First-principles data

crystal; space group; system; method; result
Zn2CuMgSe4; I-42m; -; r2SCAN meta-GGA; volume 23.0 Å³/atom
full-Heusler Fe2TiSi; -; -; SevenNet-l3i5 (machine-learned potential); volume 11.5 Å³/atom
(110) BaKSb surface; F-43m; 11.5 Å film; DFT-LDA; CBM depth below vacuum 2.50 eV
SrPt3Ga2; P6/mmm; -; HSE06 hybrid DFT; bulk modulus B_0 138 GPa
MoIr3; P63/mmc; Zr substituting for Ir, 5.56% Zr; mBEEF; D(E) averaged from about 0.4 eV below to about 0.4 eV above E_F 0.671 states/eV per atom
copper germanium telluride (Cu2GeTe3); Cm; niobium incorporated on the germanium sublattice, 1 in 5; MACE-MPA-0 (machine-learned potential); substitution energy 0.12 eV
Nb4Ta2CN5; C2/m; -; DFT-LDA; D(E) averaged from about 0.4 eV below to about 0.4 eV above E_F 0.290 states/eV per atom
actinium oxybromide (AcOBr); P4/nmm; (100) face, 10.7 Å film; r2SCAN meta-GGA; CBM depth below vacuum 1.26 eV